First-principles data

HSE06 run on zinc-blende BN, interstitial Ti diffusion, path: the lowest for long-range travel, charge +2 (remark: not checked against measurements) finished: migration barrier = 1.10 eV
B3LYP-D4/C-PCM run on the second intermediate in the aqueous cleavage of the Si-Si bond of SiF-Si across the dimer of a nine-atom cage cut from Si(100) and capped with H (a cluster model of silicon) by HF2⁻, 3 further explicit waters, etchant at 1 mol/L, associative path; at this point: with the bond broken and a new group on the center finished: Si-Si distance (bond to the leaving group) = 4.745 Å
ωB97M-V//ωB97X-D3(BJ) run on gaseous ReCl4⁺, cation of: rhenium tetrachloride finished: ground-state spin multiplicity = 3
r2SCAN on HSE06 geometries run on beta-Si₃N₄, pair made of a H interstitial defect and an O interstitial defect (Hᵢ–Oᵢ), charge state 0, total spin 1/2, approximate point group C1 (remark: this charge is never the stable one) finished: net spin on all the H atoms = 0.02 electrons, net spin on all the N atoms = 0.43 electrons, net spin on all the O atoms = 0.56 electrons, net spin on all the Si atoms = -0.01 electrons
r2SCAN-D4//PBE0-D3(BJ) run on the gas-phase reaction SiH3(SMe) → SiH3 + SMe (remark: not checked against measurements) finished: bond dissociation enthalpy at 298 K = 330.7 kJ/mol
rev-vdW-DF2 run on InMe3 adsorbed on bare C54-TiSi2(001), undissociated, 0.64 molecules/nm² (remark: not checked against measurements; the thin slab distorts; the surface is metastable, as it has a lower form; at best metastable, as a reacted form is lower in r2SCAN+rVV10) finished: adsorption energy (negative if bound) = -1.59 eV
r2SCAN + one-dimensional multiphonon theory with HSE06 coupling run on alpha-Al₂O₃, Sb atom occupying an Al lattice site (Sb_Al), μ_tot(q = -1) = 1 μB, μ_tot(q = -2) = 0 μB (remark: such values missed their lab check badly, and real capture can be far faster) finished: direct multiphonon capture cross-section at 300 K (electron capture at charge -1) = 3.4e-19 cm²
r2SCAN+rVV10 on rev-vdW-DF2 geometries run on bare Ru(0001) surface, ordered monolayer of the thiol C7H8S (R-SH → RS* + ½ H2, R = benzyl), 4.54 × 10¹⁴ molecules/cm², 2 per cell (remark: not checked against measurements) finished: reaction energy per molecule (from the uncoated surface and the gas, negative if favourable) = -2.65 eV, work function of the uncoated surface = 5.16 eV
rev-vdW-DF2 run on B2* on Al/Co-terminated CoAl(110) (remark: the surface itself rearranges) finished: shortest bond from adsorbate B to surface Co = 1.88 Å, shortest bond from adsorbate B to surface Al = 2.08 Å, B-B bond length within the adsorbate = 1.72 Å
HSE06 (relaxed in HSE06) run on one added water molecule (whole or as two hydroxyls) in amorphous InGaZnO4 of low density (4.75 g/cm³), at a site beside a void where it rests at charge 0 as two hydroxyls, with O bonded to Zn at 2.03 Å, Zn at 2.07 Å, In at 2.20 Å, and O bonded to Zn at 1.95 Å, In at 2.19 Å (remark: a learned potential made the glass; not checked against measurements, and a related check on crystals missed; one site in one model; includes a lasting rearrangement of the glass) finished: energy as two hydroxyls less that as the whole molecule = -0.26 eV
harmonic transition-state theory on rev-vdW-DF2 run on CCCHCHCHCC* fragmentation step giving CHCHCC* + CHCC* on an Mo(110) slab (remark: this method missed its lab check on barriers) finished: log10 of the forward rate constant in s⁻¹ (200 °C) = 2.0, log10 of the forward rate constant in s⁻¹ (300 °C) = 4.0, log10 of the forward rate constant in s⁻¹ (400 °C) = 5.3, log10 of the backward rate constant in s⁻¹ (300 °C, per site at unit coverages) = 1.7
r2SCAN run on SiO₂ (space group P3₁21, no. 152), α-quartz type, equibiaxial tensile strain in the (101̄0) plane, relaxed along the plane normal finished: strain energy (at 0.8% biaxial strain) = 0.5 meV/atom, strain energy (at 2% biaxial strain) = 3.2 meV/atom, strain energy (at 4% biaxial strain) = 13.1 meV/atom, strain energy (at 4.5% biaxial strain) = 16.7 meV/atom, strain energy (at 5% biaxial strain) = 20.9 meV/atom, strain energy (at 6% biaxial strain) = 31.1 meV/atom
HSE06 on r2SCAN geometries run on amorphous In-Ga-Zn oxide (In:Ga:Zn = 4:2:3), O atom (bonded to 4 In; 2.63 Å from the defect) at an O vacancy (charge 0; the missing O was bonded to 3 In and 1 Zn; nearest metals In at 1.7 Å, In at 2.1 Å, Zn at 2.4 Å, In at 2.7 Å and Zn at 3.1 Å) (remark: such values missed their lab check; a learned potential made the glass; it may ionize in a larger cell) finished: quadrupole coupling C_Q of ¹⁷O = -4.22 MHz
r2SCAN run on 4H-SiC, pair made of a Cl atom occupying a C lattice site and a Si-on-C antisite (Cl_C–Si_C), 4H polytype, charge +1, Cs symmetry, atom: the defect's Si, with 4 Si as neighbours (remark: the structure may be metastable in r2SCAN) finished: single-atom (Einstein) wavenumber (stiffest axis, with all other atoms held) = 553 cm-1, single-atom (Einstein) wavenumber (middle axis, with all other atoms held) = 533 cm-1, single-atom (Einstein) wavenumber (softest axis, with all other atoms held) = 477 cm-1
PBE0-D3(BJ)/SMD//B3LYP-D4 run on wet-chemical Si-H bond oxidation by aqueous H₂O₂ in a Si(SiH₃)₂(OH)-H cluster representing silicon, etchant conc. 1 M, 3 added explicit waters, alternate to the lowest path located, single-step oxidation mechanism (remark: this method missed its lab check) finished: Gibbs energy barrier at 25 °C (largest rise from the reactants or any minimum reached first) = 127.5 kJ/mol
RPBE run on SiO2 on Si0.75Ge0.25(001) strained to Si, Si dangling bond (backed by two Si and one Ge, a centre of the Pb family) near the interface, 0.9 Å into the Si0.75Ge0.25 from interface 1, total charge 0, reaction: Si-H + HF → Si-F + H2 (remark: one path at one site in one model; the products have a lower arrangement; not checked against measurements) finished: energy of the final state relative to the neutral passivated site alone and HF in the gas = -0.24 eV
RPBE run on Mg segregant at the Ti-terminated Rh(111)/TiN(111) coincidence interface, Γ = 1/1.00 atoms/nm², 16:13 interface supercell, twisted by 13.9°, TiN lattice strained -0.4% and -0.4% (remark: the same calculation in r2SCAN missed its lab check; an idealized interface, with no sites tried inside the TiN; the conductor would break within itself first) finished: Rice-Wang change in the work of separation per solute atom (negative if embrittling) (solute on the TiN fracture surface) = 0.67 eV
scalar-relativistic r2SCAN run on neutral Ca atom interacting with a neutral Cr atom in vacuum, head-on impact, CM-frame energies, lowest electronic state obtained (remark: not checked against measurements) finished: distance of closest approach (at 1000 eV) = 0.4889 Å, distance of closest approach (at 3000 eV) = 0.3273 Å
r2SCAN on HSE06 geometries run on gallium nitride GaN, Co atom occupying a Ga lattice site (Co_Ga), charge -1, spin 3/2, about C3v symmetry, nucleus: Ga with 4 N at 1.92 to 1.96 Å, 3.16 Å from the atom with the most spin, mean of 3 alike (remark: the isotropic part lacks core polarization; in a test radical the isotropic part was over 25% off the all-electron value) finished: isotropic ⁶⁹Ga hyperfine coupling a = 1.29 MHz, axial ⁶⁹Ga hyperfine coupling b (A∥ = a + 2b) = 0.44 MHz
RPBE on rescaled r2SCAN geometries run on Rh (space group Fm3̄m, no. 225), free-standing 1.21 nm thick (110) film, conduction along [11̄0] at 300 K, 9 atomic planes thick (remark: not checked against measurements; functionals differ widely on its moments) finished: ballistic conductance per width (Fermi level shifted by -0.2 eV) = 24.8 G₀/nm, ballistic conductance per width (Fermi level shifted by -0.1 eV) = 25.6 G₀/nm, ballistic conductance per width (Fermi level shifted by +0.1 eV) = 27.0 G₀/nm, ballistic conductance per width (Fermi level shifted by +0.2 eV) = 29.2 G₀/nm
B2GP-PLYP-D3(BJ)//ωB97X-D3(BJ) run on gas-phase negative-ion formation process LuH + e⁻ → H⁻ + Lu (remark: not checked against measurements; includes a large, rough spin-orbit shift; an atom's spin-orbit lowering may be too small) finished: thermochemical threshold energy at 0 K = 2.56 eV
HSE06 ΔSCF on r2SCAN geometries run on amorphous In-Ga-Zn oxide (In:Ga:Zn = 5:1:6), O atom (neighbours In at 2.10 Å (which has 4 O), Zn at 2.14 Å (5 O), In at 2.16 Å (5 O), Zn at 2.24 Å (5 O)), defect-free, quenched sample 2 (remark: not checked against measurements; a learned potential made the glass) finished: core-level O 1s binding-energy shift (relative to its element's mean in the defect-free film) = 0.08 eV
ωB97M-V/C-PCM//B3LYP-D4 run on solution-phase reaction HF + Ge(OH)(SiH₃)₃ → GeF(OH)(SiH₃)₂ + SiH₄ (solvent: water), solutes in molecular (undissociated) form, 1 M in pure water, implicit solvation only (remark: checked against only a few measurements) finished: Gibbs energy of reaction at 25 °C = -57.6 kJ/mol
r2SCAN-D4//ωB97X-D3(BJ) run on gas-phase dissociative ionization e⁻ + SbCl2(OEt) → SbCl(OEt)⁺ + Cl + 2 e⁻ (remark: not checked against measurements) finished: thermochemical threshold energy at 0 K = 11.07 eV
transition-state theory on ωB97M-V//r2SCAN+rVV10 run on a-HfO₂ with an OH site density of 6.7 sites/nm², HfI4 adsorbed on a full inhibitor layer of butanethiol (bound by BuSH + OH* → C4H9S* + H2O; 3.3 per nm²), less one molecule per cell,, 1.19 nm² periodic slab, gas held at 10 Pa (remark: not checked against measurements; one patch of a glass that a learned potential made; with estimated vibrations) finished: log10 of the equilibrium fractional coverage by the intact molecule, ignoring reactions (250 °C) = 0.0
DD-PBE0 run on O vacancy in amorphous In–Zn–O with a cation ratio In:Zn of 2:1, averaged across samples (remark: a learned potential made the glass; not checked against measurements; some of its traps are shallow in r2SCAN, and may ionise in a larger cell) finished: transition level below conduction band (+2/0, between each charge's most stable site) = -0.25 eV
r2SCAN+rVV10 run on anatase polymorph of TiO₂ with 2 Sc and 2 Ta incorporated substitutionally at Ti sites for every 8 formula units, energetically most favorable arrangement found, stress-free cell (P1̄) (remark: not checked against measurements) finished: largest displacement of O from its ideal site = 0.17 Å
transition-state theory on r2SCAN+rVV10 run on O-terminated TiN(111) with 1 ML O on the sites of the next N layer and H on 1/3 of the O atoms, reaction O-H* + Ru(EtCp)2 → O-Ru(EtCp)* + EtCpH (Ru(EtCp)2 = bis(ethylcyclopentadienyl)ruthenium) at a full inhibitor layer of trimethoxy(propyl)silane (bound by Si(nPr)(OMe)3 + H* → SiC5H13O2* + CH4O; 1.8 per nm²), less one molecule per cell,, 1.62 nm² periodic slab, gas held at 10 Pa (remark: not checked against measurements; a higher saddle may lie on the way; with estimated vibrations) finished: log10 of the prefactor of the reaction from the adsorbed state in s⁻¹ (250 °C) = 13.5
B2GP-PLYP-D3(BJ)//ωB97X-D3(BJ) run on the gas-phase dissociative electron attachment e⁻ + SbMe2(NHMe) → SbMe2 + NHMe⁻ (remark: not checked against measurements) finished: thermochemical threshold energy at 0 K = 2.12 eV
B2GP-PLYP-D3(BJ)//ωB97X-D3(BJ) run on gas-phase dissociative ionization e⁻ + AlCl2(NMe3) → AlCl(NMe3) + Cl⁺ + 2 e⁻ (remark: not checked against measurements) finished: thermochemical threshold energy at 0 K = 16.67 eV
r2SCAN+rVV10 run on AlCl3 adsorbed on bare rutile SnO2(110), coverage 0.78 per nm², intact (remark: not checked against measurements; partly dissociated, with a bond stretched by over 18%; depends on the slab's thickness) finished: adsorption energy (against half a free Al2Cl6 molecule) = -2.75 eV
PBEsol run on BaTiO₃ (perovskite), (001) film clamped to the lattice of SrMoO3, space group Cm, pseudocubic axes a ≤ b (remark: not checked against measurements) finished: lattice constant a = 3.951 Å, lattice constant b = 3.951 Å, lattice constant c = 4.049 Å, volume per formula unit = 63.22 Å³, mean bond angle at the anions that join octahedra = 172.9 degrees, largest deviation of a cell angle from 90° = 0.1 degrees